| Crystal | Symmetry | System | Method | Remark | Result |
|---|---|---|---|---|---|
| K2InBiCl6 | R3 | neutral K vacancy (site 2 of 2), 30-atom cell | HLE17 | doubtful: the moment doesn't fit the electron count, so bands are partly filled on this k-mesh | net spin moment of the cell 0.778 μB; largest spin moment on one atom 0.276 μB |
| chalcopyrite GaCuS2 | - | Ti_Ga, 10% Ti-doped | DFT-r2SCAN | - | net spin moment of the cell 1 μB; largest spin moment on one atom 0.808 μB |
| BiMnS2Br | No. 12 | V_Mn× (next to 4 Br and 2 S), 30-atom host supercell | DFT-PBEsol | not the ground state | net spin moment of the cell 23 μB; largest spin moment on one atom 4.177 μB |
| magnesium zinc tin oxide Mg3ZnSn2O8 | No. 44 | Zn_Sn×, 28-atom host supercell | DFT-PBEsol | - | net spin moment of the cell 2 μB; largest spin moment on one atom 0.320 μB |
| SrGe2O5 | C2/c | Ga substituting for Ge (6-fold site), 1 in 8 | DFT-PBEsol | - | net spin moment of the cell 1 μB; largest spin moment on one atom 0.221 μB |
| CuAu-I-type MnPt | - | Sn_Pt, 1 in every 16 substituted | DFT-HSE06 | - | net spin moment of the cell 0.000 μB |
| Ga6NP5 | No. 156 | V_Ga× (site 3 of 6), 48-atom host supercell | r²SCAN+rVV10 | doubtful: the moment doesn't fit the electron count, so bands are partly filled on this k-mesh | net spin moment of the cell 1.141 μB; largest spin moment on one atom 0.388 μB |
| silver chromium gallium fluoride Ag2CrGaF8 | No. 65 | V_F× (next to 1 Cr), 24-atom host supercell | DFT-PBEsol | - | net spin moment of the cell 6.982 μB; largest spin moment on one atom 2.997 μB |
| AlZnAsSe | No. 160 | Sb_Se, 1 in every 7 substituted | TASK | doubtful: the moment doesn't fit the electron count, so bands are partly filled on this k-mesh | net spin moment of the cell 0.877 μB; largest spin moment on one atom 0.158 μB |
| cadmium zinc oxide Cd3Zn4O7 | No. 8 | Fe_Zn (site 1 of 4), 1 in every 12 substituted | LDA+U | doubtful: the moment doesn't fit the electron count, so bands are partly filled on this k-mesh | net spin moment of the cell 4.64 μB; largest spin moment on one atom 4.050 μB |
| ilmenite-type TiNiO3 | - | W_Ti, 1 in every 8 substituted | r²SCAN+rVV10 | not the ground state; doubtful | net spin moment of the cell 14 μB; largest spin moment on one atom 1.647 μB |
| VInO4-I | - | Nb_In (site 1 of 2), 12.5% Nb-doped | DFT-PBEsol | - | net spin moment of the cell 2 μB; largest spin moment on one atom 0.366 μB |
| vanadium tungsten aluminum carbide V3WAl2C2 | No. 156 | Mn_V (site 3 of 3), 1 in every 12 substituted | DFT-PBEsol | doubtful | net spin moment of the cell 0.756 μB |
| AlB5N6 | No. 156 | Si_B (site 3 of 5), 20% Si-doped | DFT (LDA) | doubtful | net spin moment of the cell 0.091 μB; largest spin moment on one atom 0.071 μB |
| β-MoMgO4 | No. 12 | Ag_Mg (site 1 of 2), 1 in every 4 substituted | DFT-PBEsol | - | net spin moment of the cell 1 μB; largest spin moment on one atom 0.443 μB |
| indium gallium aluminum nitride In2Ga3Al2N7 | No. 8 | C_N (next to 3 Al and 1 Ga), 1 in every 21 substituted | DFT-PBEsol | - | net spin moment of the cell 0.999 μB; largest spin moment on one atom 0.343 μB |